Computed values

Within r2SCAN+rVV10 with HSE06 band edges, a film of perovskite CaSnO₃(010) on CaTiO₃(010) is found to have a VBO (CaSnO₃ relative to CaTiO₃) of -0.354 eV and a CBO (CaSnO₃ relative to CaTiO₃) of -0.0728 eV.